DFT results

- GeBiSbTe4 in P21/m, no. 11: r2SCANh (remark: doubtful: it includes the strain energy of another functional's geometry) formation energy referenced to the R-3m phases of GeBi2Te4 and GeSb2Te4 -0.847 meV atom⁻¹